DFT results

alpha-quartz SiO2 (space group P3221), Al on Si's site next to interstitial Cu, charge 0, C1 symmetry, local vibrational mode: the only one, mostly of atoms other than the defect's Al, in a phonon gap
functional: r2SCAN
remark: its lab check passed, but had no case like this
wave number within the harmonic approximation: 999 1/cm
harmonic LVM frequency with one ¹⁶O located 1.78 Å from the defect Al replaced by ¹⁸O: 966 1/cm

monoclinic HfO2, C-W pair (CO–WHf), charge -2, at a 4-fold site of O, C1 symmetry, local vibrational mode: the only one
functional: r2SCAN
remark: its lab check passed, but had no case like this; may lie within the host's longitudinal optical band
wave number within the harmonic approximation: 860 1/cm
harmonic wavenumber ν̃ with the defect's carbon-12 atom replaced by carbon-13: 833 1/cm

diamond cubic Si (space group Fd-3m), N on Si's site next to a vacancy of Si, charge +1, C3v symmetry, local vibrational mode: the only one, 2-fold degenerate
functional: r2SCAN
wave number within the harmonic approximation: 671 1/cm
harmonic mode frequency ω (64-site supercell, Brillouin zone sampled at one point): 665 1/cm
harmonic LVM frequency (defect nitrogen as ¹⁵N instead of ¹⁴N): 653 1/cm

Ge(100)-(2×1), with one OH and one H on each dimer, and every OH on the same side of the row, band of the bend of OH bonded to Ge (2 modes per cell) at the reacting site after the step O-H* + MoO2Cl2 → O-MoO2Cl* + HCl, 1.3 nm² cell
functional: r2SCAN+rVV10
remark: the product may have lower forms
harmonic band position averaged over modes with intensities as weights: 916 1/cm
harmonic wavenumber after deuteration (H → D): 687 1/cm

(0001)-oriented β-Si3N4 with 6.0 NH2 and 6.0 NH surface species per nm², gain peak (mostly the Mo-N stretch of N bonded to Mo and Si) in the infrared difference spectrum (after less before, reacting groups only, field normal to the surface, 20 cm-1 line width) of the step N-MoCl4* + NH3 → N-MoCl3(NH2)* + HCl (earlier: MoCl5 binds at N-H and loses Cl as HCl; one surface proton had also moved), 1.5 nm² cell
functional: r2SCAN+rVV10
remark: such values missed their lab check in r2SCAN+rVV10; the product may have lower forms
wave number (harmonic): 1074 1/cm

amorphous Al2O3 surface with 7.2 OH groups per nm², band of the antisymmetric Si-C stretch of CH3 bonded to Si (mixed with the rock of CH3 bonded to Si; 2 modes per cell) at the reacting site after the step O-H* + SiMe3(NMe2) → O-SiMe3* + HNMe2, 1.1 nm² cell
functional: r2SCAN+rVV10
remark: such values missed their lab check in r2SCAN+rVV10; one small patch, and a learned potential made the glass; the product may have lower forms
harmonic band position averaged over modes with intensities as weights: 681 1/cm
harmonic wavenumber after deuteration (H → D): 554 1/cm

β-Ga2O3 (space group C2/m), C on O's site next to Sn on Ga's site, charge +1, at a 3-fold site of O and a 6-fold site of Ga, Cs symmetry, local vibrational mode: the only one, mainly a stretch of Sn-C
functional: HSE06 at r2SCAN's lattice
remark: its lab check passed, but had no case like this; may lie within the host's longitudinal optical band
wave number within the harmonic approximation: 847 1/cm

wurtzite ZnO (space group P63mc), N on O's site next to interstitial H, charge 0, Cs symmetry, local vibrational mode: the 2nd highest of 3, a bend or wag of H across its bond to N
functional: HSE06 at r2SCAN's lattice
wave number within the harmonic approximation: 826 1/cm

4H-SiC, P-C pair (P(Si)–C(i)), 4H polytype, charge +1, Cs symmetry, local vibrational mode: the 3rd highest of 4, an asymmetric Si-C-Si stretch
functional: r2SCAN
remark: the ground state's spin is unsure; may lie within the host's longitudinal optical band
wave number within the harmonic approximation: 1007 1/cm
harmonic wavenumber ν̃ with the defect's carbon-12 atom replaced by carbon-13: 978 1/cm

Ru(0001) (clean), band of the torsion of CH3 bonded to N (the lower in wavenumber of 2 such; 4 modes per cell) at the reacting site after the step Hf(NMe2)4 → Hf(NMe2)3* + NMe2*, 1.0 nm² cell
functional: rev-vdW-DF2
remark: such values missed their lab check in r2SCAN+rVV10; the product may have lower forms
harmonic band position averaged over modes with intensities as weights: 324 1/cm

w-AlN, H-N pair (H(i)–N(i)), charge -2, Cs symmetry, local vibrational mode: the highest of 4
functional: HSE06 at r2SCAN's lattice
harmonic mode frequency ω (72-site supercell, Brillouin zone sampled at one point): 1799 1/cm

2H-MoS2 (space group P63/mmc), Cl-H pair (Cl(S)–H(i)), 2H polytype, at the measured lattice, charge 0, Cs symmetry, local vibrational mode: the 2nd highest of 5, a bend or wag of H across its bonds to Mo and Cl
functional: PBEsol
wave number within the harmonic approximation: 712 1/cm

gaseous PI2⁺, singlet, cation of: phosphorus diiodide
functional: ωB97X-D3(BJ)
harmonic vibrational frequency of mode 1 of 3 (ascending order): 112 1/cm
harmonic vibrational frequency of mode 2 of 3 (ascending order): 419 1/cm
harmonic vibrational frequency of mode 3 of 3 (ascending order): 465 1/cm

wurtzite GaN (space group P63mc), vacancy of Ga next to interstitial F, charge -2, Cs symmetry, local vibrational mode: the only one, mainly a stretch of N-F
functional: RPBE at r2SCAN's lattice
wave number within the harmonic approximation: 829 1/cm